rhombohedral KPrO2(10-14) covered by hexagonal titanium monoselenide (10-10) by r2SCAN+rVV10 (remark: this method failed a lab check: work of separation) -> work of separation (WoS) 0.301 J m⁻²
orthorhombic AlInN2(100) [wurtzite (11-20)] covered by tetragonal yttrium disilicide (001) by r2SCAN+rVV10 (remark: this method failed a lab check: work of separation) -> work of separation (WoS) 2.49 J m⁻²
cubic barium stannate (110) covered by tetragonal hafnium oxide (100), fit 2 by r2SCAN+rVV10 -> work of separation (WoS) 1.80 J m⁻², minimum atom–atom distance between film and substrate 1.97 Å, interface dipole (ID) -0.444 eV
monoclinic Nb2Se3(10-1) covered by cubic lanthanum monotelluride (100) by r2SCAN+rVV10 -> work of separation (WoS) 1.10 J m⁻², minimum atom–atom distance between film and substrate 2.87 Å, contact potential difference (CPD) -1.98 eV
body-centered tetragonal indium(110) covered by cubic TmAu(110), fit 4 by r2SCAN+rVV10 -> work of separation (WoS) 1.64 J m⁻², minimum atom–atom distance between film and substrate 2.81 Å, contact potential difference (CPD) -0.515 eV
tetragonal iron trigallide (101) covered by zircon-type zirconium silicate (110) by r2SCAN+rVV10 -> work of separation (WoS) 1.09 J m⁻², minimum atom–atom distance between film and substrate 1.92 Å, interface dipole (ID) 0.490 eV
hexagonal AuSn(0001) covered by hexagonal titanium diboride (10-11), fit 4 by r2SCAN+rVV10 -> work of separation (WoS) 1.88 J m⁻², minimum atom–atom distance between film and substrate 2.15 Å, contact potential difference (CPD) 0.501 eV
hexagonal gallium nitride (0001)A covered by rhombohedral RbLaO2(0001), fit 2 by r2SCAN+rVV10 -> work of separation (WoS) 0.443 J m⁻², minimum atom–atom distance between film and substrate 2.85 Å, interface dipole (ID) -2.76 eV
NaInI4O12 bilayer by r2SCAN+rVV10 -> reversible work of separation per unit interface area 0.847 J m⁻², ks 64.3 GPa/nm, interlayer gap measured between outermost atom centers 0.580 Å
hexagonal Ti2GaC(0001) covered by tetragonal Pd4Se(001) by r2SCAN+rVV10 -> work of separation (WoS) 5.07 J m⁻², minimum atom–atom distance between film and substrate 2.56 Å, contact potential difference (CPD) -0.0826 eV
tetragonal copper gallium sulfide (110) covered by orthorhombic yttrium orthoaluminate (100) by r2SCAN+rVV10 -> work of separation (WoS) 1.37 J m⁻², minimum atom–atom distance between film and substrate 1.90 Å, interface dipole (ID) -1.06 eV
cubic indium antimonide (110) covered by orthorhombic Ag3Sn(100) by r2SCAN+rVV10 (remark: this method failed a lab check: work of separation) -> work of separation (WoS) 0.835 J m⁻²
Pca21 CoAsS(010) on I41/a SrWO4(001) by r2SCAN+rVV10 -> work of separation (WoS) 1.10 J m⁻², minimum atom–atom distance between film and substrate 2.14 Å, interface dipole (ID) 0.944 eV
P4/nmm HfSiS(001) on Fm-3m TiN(100) by r2SCAN+rVV10 -> work of separation (WoS) 0.800 J m⁻², minimum atom–atom distance between film and substrate 2.93 Å, contact potential difference (CPD) 1.85 eV
orthorhombic hafnium monosilicide (210) covered by rhombohedral LiPb(11-20) by r2SCAN+rVV10 -> work of separation (WoS) 1.41 J m⁻², minimum atom–atom distance between film and substrate 2.60 Å, contact potential difference (CPD) -0.365 eV
copper(111)–calcium stannate (001) interface by r2SCAN+rVV10 (remark: this method failed a lab check: a work of adhesion's change between two substrates) -> interfacial cleavage energy 1.44 J m⁻², W_adh (upper limit 2 × metal surface energy) 1.44 J m⁻², wetting angle 103 deg
hexagonal zinc sulfide (10-10) [4H polytype] covered by tetragonal molybdenum dioxide (100) by r2SCAN+rVV10 (remark: this method failed a lab check: work of separation) -> work of separation (WoS) 0.492 J m⁻²
trigonal CaZn2P2(0001) covered by orthorhombic bismuth oxysulfide (021) by r2SCAN+rVV10 -> work of separation (WoS) 0.678 J m⁻², minimum atom–atom distance between film and substrate 2.01 Å, interface dipole (ID) -0.706 eV
I4/mmm Ba2SnO4(001) on P42/nmc ZrO2(001) by r2SCAN+rVV10 -> work of separation (WoS) 0.381 J m⁻², minimum atom–atom distance between film and substrate 2.87 Å, interface dipole (ID) -0.655 eV
fluorite thorium dioxide (110) covered by cubic gallium arsenide (110) by r2SCAN+rVV10 -> work of separation (WoS) 1.26 J m⁻², minimum atom–atom distance between film and substrate 1.95 Å, interface dipole (ID) 2.92 eV
Cmcm YGe(001) on Pnma SrCO3(100) by r2SCAN+rVV10 (remark: this method failed a lab check: work of separation) -> work of separation (WoS) 0.753 J m⁻²
orthorhombic disilicon dinitride oxide (110) covered by bcc sodium(110) by r2SCAN+rVV10 (remark: this method failed a lab check: work of separation) -> work of separation (WoS) 1.57 J m⁻²
Fm-3m K2Te(111) on P-3m1 CaCd2As2(0001) by r2SCAN+rVV10 -> work of separation (WoS) 0.420 J m⁻², minimum atom–atom distance between film and substrate 2.79 Å, interface dipole (ID) -1.98 eV
hexagonal gallium nitride (10-10) covered by trigonal selenium(10-10) by r2SCAN+rVV10 -> work of separation (WoS) 0.648 J m⁻², minimum atom–atom distance between film and substrate 1.88 Å, interface dipole (ID) 0.315 eV
tetragonal NiSi3P4(101) covered by monoclinic ScAl3N4(010) [wurtzite (11-20)] by r2SCAN+rVV10 -> work of separation (WoS) 1.54 J m⁻², minimum atom–atom distance between film and substrate 1.77 Å, interface dipole (ID) -2.12 eV
cubic HoTl(100) covered by L21 Co2FeAl(100) by r2SCAN+rVV10 -> work of separation (WoS) 3.87 J m⁻², minimum atom–atom distance between film and substrate 2.48 Å, contact potential difference (CPD) 0.710 eV
cubic strontium fluoride (110) covered by cubic cadmium telluride (110) by r2SCAN+rVV10 -> work of separation (WoS) 0.228 J m⁻², minimum atom–atom distance between film and substrate 2.22 Å, interface dipole (ID) 1.03 eV
C15 ScNi2(111) covered by rhombohedral Zr3O(0001) by r2SCAN+rVV10 -> work of separation (WoS) 4.59 J m⁻², minimum atom–atom distance between film and substrate 2.43 Å, contact potential difference (CPD) -0.366 eV
hexagonal gallium nitride (11-20) covered by tetragonal zinc gallium selenide (100) by r2SCAN+rVV10 -> work of separation (WoS) 0.406 J m⁻², minimum atom–atom distance between film and substrate 2.56 Å, interface dipole (ID) -0.819 eV
Fm-3m Ag(111) on P-3m1 CaMg2As2(0001) by r2SCAN+rVV10 (remark: this method failed a lab check: work of separation) -> work of separation (WoS) 1.10 J m⁻²
monoclinic AsS2(100) covered by fcc copper(100) by r2SCAN+rVV10 (remark: this method failed a lab check: work of separation) -> work of separation (WoS) 1.40 J m⁻²
cubic strontium oxide (100) covered by tetragonal Sr2Nb5O9(001) by r2SCAN+rVV10 (remark: this method failed a lab check: work of separation) -> work of separation (WoS) 1.10 J m⁻²